Simulation summary

CoIrNi₂Cu₂ (#12), in the CoIrPt₂Cu₂ lattice by PBEsol+SOC → magnetic moment per atom 0.52 μB per atom